| formula | symmetry | system | theory | remark | result |
|---|---|---|---|---|---|
| W(110)-(2×1)-O (θ = 1/2, 3-fold hollow sites) | - | C atom (in C3H9Si; bonded to 3 H and Si; one of 3 alike) of the adsorbed product of the step SiMe3(NMe2) → SiMe3* + NMe2*, coverage 0.88 per nm² | r2SCAN ΔSCF on r2SCAN+rVV10 geometries | not checked against measurements; the product may have lower forms | initial-state C 1s CLS (ref.: C bonded to 3 H and Si in gas-phase DMATMS, work function Φ of the adsorbate-free surface added) 1.35 eV |
| the aqueous cleavage of the Si-Br bond of Si(SiH3)3-Br (a cluster model of silicon after a halogen's etch) by HF | - | 3 further explicit waters, etchant at 1 mol/L, associative path | ωB97M-V/SMD//B3LYP-D4 | this method missed its lab check; no saddle was found, so a constrained structure stands in for it | electronic energy of the second transition state (Si–Br bond breaking) with respect to the isolated reactants -62.6 kJ mol⁻¹ |
| the aqueous cleavage of the Si-O bond of Si(CH3)2-O in the ring Si(CH3)2O(SiH2O)3 (a cluster model of a low-k organosilicate) by water | - | 3 further explicit waters, in pure water, direct path with no adduct | B3LYP-D4/C-PCM | this method missed its lab check | rise in G at 25 °C evaluated between the same two points as the ωB97M-V barrier 139.0 kJ mol⁻¹ |
| Os | P63/mmc | Mg migration by the vacancy mechanism, on Os's site, paired with a vacancy of Os | optB86b-vdW on r2SCAN geometries | not checked against measurements | activation energy for migration within the (001) plane 3.09 eV; Em (3D), upper bound 3.18 eV; highest transition-state energy among the impurity hops, referenced to the ground-state impurity–vacancy complex 1.02 eV; binding energy of the solute–vacancy pair (positive values mean binding) 0.37 eV |
| Si(100)-(2×1), with one H on each dimer atom | - | band of the bend of SiH bonded to three Si (8 modes per cell) at the reacting site before the step Si-H* + RuCp2 → Si-Ru(C5H5)* + CpH, 1.2 nm² cell | rev-vdW-DF2 | not checked against measurements | absolute IR intensity A per cell (E-field perpendicular to the surface) 0.9 km/mol |
| interstitial C near the SiO2 interfaces with the +c and −c polar faces of 4H-SiC (interface model 3) | - | 4.8 Å into the amorphous SiO2 from interface 1, the Si face, (0001), of 4H-SiC against SiO2, bonded to 1 O + 1 Si at charge +2, bonded to 1 O + 2 Si at charge -2, Fermi level at the VBM of 4H-SiC, against graphite | HSE06 | one site in one model; includes a wider rearrangement of the stack; the defect moves or rebonds away from this site; not checked against measurements | formation energy of the 0 charge state 4.12 eV |
| β-Ga2O3 | C2/m | As incorporated on the Ga sublattice, on the Ga site with 4 O neighbours at a mean 1.84 Å, net spin 0 μB at charge +2 and 1 μB at charge +1 | DD-r2SCAN | one charge is never the lowest (negative U); from an extrapolated curve; such values missed their lab check | E_rel (q = +1, from the q = +2 geometry) 2.17 eV; S (q = +1, from the q = +2 geometry) 45 |
| amorphous phase of In-Ga-Zn-O with 3:2:1 cation stoichiometry | - | O atom (bonded to 2 In and 1 Ga; 3.01 Å from the defect) at an O vacancy with one H 3.5 Å away (charge -1; as H on metal; the missing O was bonded to 1 Ga and 3 Zn; the metals nearest to the vacant site are Zn at 1.5 Å, Ga at 1.7 Å, Zn at 2.0 Å, In at 3.3 Å and Ga at 3.5 Å) | HSE06 on r2SCAN geometries | such values missed their lab check; a learned potential made the glass; metals trap two of the electrons, and in HSE06 such forms are almost never as stable as charge +1 | NQCC C_Q for ¹⁷O 5.46 MHz |
| vanadium nitride VN | P-6m2 | F interstitial defect, under 1 bar of F2, if no compound forms | RPBE on rescaled r2SCAN geometries | not checked against measurements | common logarithm of the equilibrium F-to-host atom ratio in solid solution at 100 °C -39.9; common logarithm of the equilibrium F-to-host atom ratio in solid solution at 400 °C -24.5; common logarithm of the equilibrium F-to-host atom ratio in solid solution at 800 °C -17.3 |
| amorphous phase of In-Ga-Zn-O with 1:2:1 cation stoichiometry | - | Ga atom (with a share of the trapped electrons; neighbours O at 1.82, 1.88 and 1.97 Å; nearest metal Ga at 2.44 Å; 1.87 Å from the defect) at an O vacancy (charge 0; the missing O was bonded to 2 Ga and 1 Zn; nearest metals Ga at 1.6 Å, Ga at 1.9 Å, Zn at 2.6 Å, Ga at 3.0 Å and Ga at 3.1 Å) | LAK ΔSCF on r2SCAN geometries | not checked against measurements; a learned potential made the glass | EB(Ga 2p) − ⟨EB(Ga 2p, defect-free film)⟩ -0.27 eV |
| α-quartz SiO2(0001) with a geminal silanol coverage of 9.7 nm⁻² after HCl addition at 2.8 nm⁻² | - | one impact of a neutral 50 eV Ar atom, incident along the normal, on a line that passes 1.88 Å from Cl 2.1 Å above the top and 0.48 Å from H 0.6 Å above the top, slab at 0 K, at the moment of the greatest force on the projectile | r2SCAN molecular dynamics | one trajectory, not a mean | force on the bombarding species 35.5 eV/Å; projectile–O nearest-neighbor distance 1.50 angstrom |
| a single Fe adatom on monolayer 1T-SnS2 | - | - | transition-state theory on r2SCAN+rVV10 | this method missed its lab check on barriers; the search for paths was incomplete; may depend on the cell and k-mesh | Γ_hop per path in the easiest direction at 25 °C 0.23 s⁻¹; Γ_hop per path in the easiest direction at 100 °C 120 s⁻¹; Γ_hop per path in the easiest direction at 250 °C 140000 s⁻¹; Γ_hop per path in the easiest direction at 400 °C 7.2e+06 s⁻¹ |
| amorphous phase of In-Ga-Zn-O with 10:1:1 cation stoichiometry | - | In atom (bonded to 6 O; 3.74 Å from the defect) at an O vacancy holding one H (charge -1; as H on metal; the missing O was bonded to 4 In; nearest metals In at 1.7 Å, In at 1.9 Å, In at 2.6 Å, In at 2.6 Å and In at 4.0 Å) | HSE06 on r2SCAN geometries | such values missed their lab check, which had only other elements; a learned potential made the glass; it may ionize in a larger cell; metals trap two of the electrons, and in HSE06 such forms are almost never as stable as charge +1 | ¹¹⁵In quadrupolar coupling constant C_Q 171 MHz |
| tantalum carbide TaC | Fm-3m | Cd incorporated on the C sublattice, rich limits set by the pure elements or spontaneous vacancies, ignoring other compounds | RPBE on r2SCAN geometries | not checked against measurements | dissolution energy of Cd from bulk Cd (Ta-rich) 7.06 eV; dissolution energy of Cd from bulk Cd (C-rich) 7.47 eV |
| amorphous phase of In-Ga-Zn-O with 1:3:6 cation stoichiometry | - | O atom (bonded to 1 In and 3 Zn; 2.95 Å from the defect) at an O vacancy (charge +2; the missing O was bonded to 4 Zn; nearest metals Zn at 2.1 Å, Zn at 2.6 Å, Zn at 2.8 Å, Zn at 2.9 Å and Ga at 3.5 Å) | LAK on r2SCAN geometries | such values missed their lab check; a learned potential made the glass | NQCC C_Q for ¹⁷O -2.28 MHz |
| SiC | P63mc | Si-site Al impurity at the basal 90° Shockley partial dislocation with C core, 4H polytype, Burgers vector 1/3⟨1-100⟩, line along ⟨11-20⟩, glide plane (0001), core structure: glide set, with the single-period reconstruction, one defect per 12.3 Å of line | HSE06 on r2SCAN geometries | not checked against measurements | most stable charge state at the dislocation core with the Fermi level at mid-gap -1 e; most stable charge state in the bulk with the Fermi level at mid-gap -1 e; Fermi level above the bulk VBM at which the defect at the core changes between charge states 0 and -1 0.74 eV |